DFT results

GaHf4Si (space group P4/mcc, tetragonal); r²SCAN; electrons per atom (filled shells, Si 3p): 3.0; band centre from the Fermi level (filled shells, Si 3p): -3.18 eV